Simulation summary

rVV10 gives MgZn2Cl6 (C2/m) an isotropic shear modulus μ (Hill approximation) of 12.49 GPa, a VRH Young's modulus of 32.50 GPa and a Poisson's ratio (Voigt–Reuss–Hill average) of 0.301. SevenNet-l3i5 (machine-learned potential) gives LuIn<sub>2</sub> (P6/mmm) an isotropic shear modulus μ (Hill approximation) of 8.14 GPa, a VRH Young's modulus of 23.35 GPa, a highest Gamma-point phonon wavenumber of the calculated cell of 125.0 1/cm, a Poisson's ratio (Voigt–Reuss–Hill average) of 0.434, an isotropic aggregate V<sub>P</sub> of 2.771 km/s and a transverse elastic wave velocity in the polycrystal of 0.947 km/s. MACE-MPA-0 (machine-learned potential) predicts that YSc<sub>2</sub>AlC (P4/mmm) has an isotropic shear modulus μ (Hill approximation) of 74.61 GPa, a VRH Young's modulus of 176.0 GPa, a stiffness matrix element C11 of 184.3 GPa, a stiffness matrix element C12 of 54.94 GPa, a stiffness matrix element C13 of 39.24 GPa and a stiffness matrix element C33 of 187.8 GPa. PET-MAD-S 1.6 (machine-learned potential) gives NbTa<sub>2</sub>W<sub>8</sub> (C2/m) an isotropic shear modulus μ (Hill approximation) of 102.0 GPa, a VRH Young's modulus of 262.7 GPa, a Poisson's ratio (Voigt–Reuss–Hill average) of 0.288, an isotropic aggregate V<sub>P</sub> of 4.400 km/s, a transverse elastic wave velocity in the polycrystal of 2.403 km/s and a Debye temperature from elastic wave velocities of 313.7 K. PET-OMAD-S (machine-learned potential) gives Hf<sub>10</sub>PdPt (C2/m) an isotropic shear modulus μ (Hill approximation) of 40.12 GPa, a VRH Young's modulus of 107.2 GPa, a Poisson's ratio (Voigt–Reuss–Hill average) of 0.337, an isotropic aggregate V<sub>P</sub> of 3.377 km/s, a transverse elastic wave velocity in the polycrystal of 1.676 km/s and a Debye temperature from elastic wave velocities of 205.6 K. r²SCAN predicts that Ca<sub>2</sub>AlNbO<sub>6</sub> (Fm-3m) has an isotropic shear modulus μ (Hill approximation) of 113.7 GPa, a VRH Young's modulus of 284.7 GPa, a stiffness matrix element C11 of 348.5 GPa, a stiffness matrix element C12 of 113.4 GPa and a stiffness matrix element C44 of 111.1 GPa. PET-MAD-S 1.6 (machine-learned potential) gives Nb<sub>3</sub>Au<sub>2</sub> (I4/mmm) an isotropic shear modulus μ (Hill approximation) of 43.66 GPa, a VRH Young's modulus of 119.2 GPa, a stiffness matrix element C11 of 177.1 GPa, a stiffness matrix element C12 of 140.7 GPa, a stiffness matrix element C13 of 114.1 GPa and a stiffness matrix element C33 of 233.5 GPa. PET-OMat-S (machine-learned potential) gives Zr<sub>5</sub>Tl (Amm2) an isotropic shear modulus μ (Hill approximation) of 34.18 GPa, a VRH Young's modulus of 91.19 GPa, a total energy with respect to the Cmmm structure of 43.34 meV/atom, a Poisson's ratio (Voigt–Reuss–Hill average) of 0.334, an isotropic aggregate V<sub>P</sub> of 4.171 km/s and a transverse elastic wave velocity in the polycrystal of 2.082 km/s. MACE-MPA-0 (machine-learned potential) predicts that Ba<sub>3</sub>ZnP<sub>2</sub>O (P4/mmm) has an isotropic shear modulus μ (Hill approximation) of 13.25 GPa, a VRH Young's modulus of 35.06 GPa, a stiffness matrix element C11 of 51.76 GPa, a stiffness matrix element C12 of 19.45 GPa, a stiffness matrix element C13 of 11.62 GPa and a stiffness matrix element C33 of 123.5 GPa. SevenNet-0 (machine-learned potential) predicts that U<sub>2</sub>PN<sub>2</sub> (P-3m1) has an isotropic shear modulus μ (Hill approximation) of 65.99 GPa, a VRH Young's modulus of 171.5 GPa, a stiffness matrix element C11 of 228.3 GPa, a stiffness matrix element C12 of 101.0 GPa, a stiffness matrix element C13 of 107.2 GPa and a stiffness matrix element C33 of 198.3 GPa. r2SCAN+rVV10 gives InSb3STe5 (Cm) an isotropic shear modulus μ (Hill approximation) of 15.81 GPa, a VRH Young's modulus of 39.84 GPa and a Poisson's ratio (Voigt–Reuss–Hill average) of 0.260. PBEsol predicts that Sr2ScInTe4 (P2/m) has an isotropic shear modulus μ (Hill approximation) of 22.91 GPa, a VRH Young's modulus of 57.33 GPa, a Poisson's ratio (Voigt–Reuss–Hill average) of 0.251, an isotropic aggregate V<sub>P</sub> of 3.553 km/s, a transverse elastic wave velocity in the polycrystal of 2.048 km/s and a Debye temperature from elastic wave velocities of 212.9 K. PBEsol gives Ga6As5Sb (P3m1) an isotropic shear modulus μ (Hill approximation) of 38.52 GPa, a VRH Young's modulus of 96.47 GPa, a stiffness matrix element C11 of 121.3 GPa, a stiffness matrix element C12 of 41.08 GPa, a stiffness matrix element C13 of 31.50 GPa and a stiffness matrix element C33 of 132.9 GPa. PET-MAD-S 1.6 (machine-learned potential) predicts that La2GaTe (P4/mmm) has an isotropic shear modulus μ (Hill approximation) of 18.40 GPa, a VRH Young's modulus of 49.41 GPa, a total energy with respect to the Cmcm structure of 91.83 meV/atom and a Poisson's ratio (Voigt–Reuss–Hill average) of 0.342. PET-OMat-S (machine-learned potential) gives Mg<sub>3</sub>Cu<sub>4</sub>In (I4/mmm) an isotropic shear modulus μ (Hill approximation) of 37.59 GPa, a VRH Young's modulus of 96.54 GPa, a stiffness matrix element C11 of 146.0 GPa, a stiffness matrix element C12 of 14.61 GPa, a stiffness matrix element C13 of 62.99 GPa and a stiffness matrix element C33 of 97.84 GPa. MACE-MPA-0 (machine-learned potential) predicts that Li<sub>2</sub>CdPbO<sub>4</sub> (P2/m) has an isotropic shear modulus μ (Hill approximation) of 29.57 GPa, a VRH Young's modulus of 78.32 GPa, a Poisson's ratio (Voigt–Reuss–Hill average) of 0.324, an isotropic aggregate V<sub>P</sub> of 4.090 km/s, a transverse elastic wave velocity in the polycrystal of 2.086 km/s and a Debye temperature from elastic wave velocities of 302.8 K. r²SCAN predicts that YHfTaO6 (P-31c) has an isotropic shear modulus μ (Hill approximation) of 79.13 GPa, a VRH Young's modulus of 204.5 GPa, a stiffness matrix element C11 of 331.8 GPa, a stiffness matrix element C12 of 153.8 GPa and a stiffness matrix element C13 of 107.3 GPa. PET-OMat-S (machine-learned potential) gives Lu<sub>4</sub>InGaN<sub>2</sub> (P-6m2) an isotropic shear modulus μ (Hill approximation) of 61.41 GPa, a VRH Young's modulus of 151.0 GPa, a stiffness matrix element C11 of 177.0 GPa, a stiffness matrix element C12 of 55.43 GPa, a stiffness matrix element C13 of 48.95 GPa and a stiffness matrix element C33 of 175.0 GPa. PET-MAD-S 1.6 (machine-learned potential) predicts that RbIBr6 (R-3m) has an isotropic shear modulus μ (Hill approximation) of 4.86 GPa, a VRH Young's modulus of 12.60 GPa, a stiffness matrix element C11 of 12.37 GPa, a stiffness matrix element C12 of 5.93 GPa, a stiffness matrix element C13 of 11.80 GPa and a stiffness matrix element C33 of 24.99 GPa. PET-OMat-S (machine-learned potential) gives Pt<sub>3</sub>PdNi<sub>4</sub> (P4mm) an isotropic shear modulus μ (Hill approximation) of 78.55 GPa, a VRH Young's modulus of 209.0 GPa, a stiffness matrix element C11 of 328.1 GPa, a stiffness matrix element C12 of 138.3 GPa, a stiffness matrix element C13 of 171.3 GPa and a stiffness matrix element C33 of 239.6 GPa. PET-MAD-S 1.6 (machine-learned potential) gives Cd<sub>2</sub>SnS<sub>3</sub> (P-3m1) an isotropic shear modulus μ (Hill approximation) of 30.06 GPa, a VRH Young's modulus of 78.73 GPa, a stiffness matrix element C11 of 107.2 GPa, a stiffness matrix element C12 of 49.47 GPa, a stiffness matrix element C13 of 49.77 GPa and a stiffness matrix element C33 of 108.1 GPa. r²SCAN predicts that Mg<sub>3</sub>CdHgSeTe<sub>4</sub> (Cm) has an isotropic shear modulus μ (Hill approximation) of 13.96 GPa, a VRH Young's modulus of 37.49 GPa, a Poisson's ratio (Voigt–Reuss–Hill average) of 0.343, an isotropic aggregate V<sub>P</sub> of 3.447 km/s and a transverse elastic wave velocity in the polycrystal of 1.686 km/s. MACE-MPA-0 (machine-learned potential) predicts that EuNi<sub>4</sub>Sb<sub>2</sub> (P4<sub>2</sub>/mnm) has an isotropic shear modulus μ (Hill approximation) of 35.42 GPa, a VRH Young's modulus of 95.00 GPa, a total energy with respect to the R-3m structure of -1.08 meV/atom, a Poisson's ratio (Voigt–Reuss–Hill average) of 0.341, an isotropic aggregate V<sub>P</sub> of 4.081 km/s and a transverse elastic wave velocity in the polycrystal of 2.004 km/s. SevenNet-0 (machine-learned potential) predicts that BaAl<sub>2</sub>HfO<sub>6</sub> (P4/mmm) has an isotropic shear modulus μ (Hill approximation) of 93.46 GPa, a VRH Young's modulus of 243.4 GPa, a stiffness matrix element C11 of 304.0 GPa, a stiffness matrix element C12 of 188.2 GPa, a stiffness matrix element C13 of 130.5 GPa and a stiffness matrix element C33 of 340.2 GPa. PET-OMat-S (machine-learned potential) gives ZrAgZn<sub>2</sub> (Fm-3m) an isotropic shear modulus μ (Hill approximation) of 39.27 GPa, a VRH Young's modulus of 104.4 GPa, a stiffness matrix element C11 of 137.3 GPa, a stiffness matrix element C12 of 84.11 GPa, a stiffness matrix element C44 of 50.99 GPa and a Poisson's ratio (Voigt–Reuss–Hill average) of 0.329. SevenNet-0 (machine-learned potential) gives PtCu<sub>5</sub> (C2/m) an isotropic shear modulus μ (Hill approximation) of 42.07 GPa, a VRH Young's modulus of 115.6 GPa, a Poisson's ratio (Voigt–Reuss–Hill average) of 0.374, an isotropic aggregate V<sub>P</sub> of 4.304 km/s, a transverse elastic wave velocity in the polycrystal of 1.932 km/s and a Debye temperature from elastic wave velocities of 278.9 K. PBEsol gives Hf<sub>4</sub>Ru<sub>5</sub>Li (P4/mmm) (on the lattice of Hf4Ru5Zn) an isotropic shear modulus μ (Hill approximation) of 76.31 GPa, a VRH Young's modulus of 199.9 GPa, a stiffness matrix element C11 of 331.3 GPa, a stiffness matrix element C12 of 111.9 GPa, a stiffness matrix element C13 of 97.67 GPa and a stiffness matrix element C33 of 304.1 GPa. r²SCAN predicts that ZrCrSb (Pnma) has an isotropic shear modulus μ (Hill approximation) of 54.18 GPa, a VRH Young's modulus of 139.1 GPa, a maximum site-projected spin moment of 3.441 μ_B, a Poisson's ratio (Voigt–Reuss–Hill average) of 0.284, an isotropic aggregate V<sub>P</sub> of 4.941 km/s and a transverse elastic wave velocity in the polycrystal of 2.715 km/s. PET-OMat-S (machine-learned potential) predicts that TiSn<sub>4</sub>C<sub>5</sub> (P3m1) has an isotropic shear modulus μ (Hill approximation) of 73.46 GPa, a VRH Young's modulus of 185.1 GPa, a stiffness matrix element C11 of 251.7 GPa, a stiffness matrix element C12 of 80.29 GPa, a stiffness matrix element C13 of 59.76 GPa and a stiffness matrix element C33 of 252.8 GPa. MACE-MPA-0 (machine-learned potential) predicts that Ti2Sb (P63/mmc) has an isotropic shear modulus μ (Hill approximation) of 41.30 GPa, a VRH Young's modulus of 111.8 GPa, a stiffness matrix element C11 of 216.9 GPa, a stiffness matrix element C12 of 125.7 GPa, a stiffness matrix element C13 of 46.05 GPa and a stiffness matrix element C33 of 279.3 GPa. EAM (force field) predicts that Ti<sub>2</sub>WCu<sub>6</sub> (P6/mmm) has an isotropic shear modulus μ (Hill approximation) of 48.49 GPa, a VRH Young's modulus of 128.8 GPa, a stiffness matrix element C11 of 213.6 GPa, a stiffness matrix element C12 of 91.66 GPa, a stiffness matrix element C13 of 66.01 GPa and a stiffness matrix element C33 of 249.6 GPa. MACE-MPA-0 (machine-learned potential) predicts that V2Rh3Pt (Cmmm) has an isotropic shear modulus μ (Hill approximation) of 113.6 GPa, a VRH Young's modulus of 293.9 GPa, a Poisson's ratio (Voigt–Reuss–Hill average) of 0.294, an isotropic aggregate V<sub>P</sub> of 5.730 km/s, a transverse elastic wave velocity in the polycrystal of 3.097 km/s and a Debye temperature from elastic wave velocities of 425.4 K.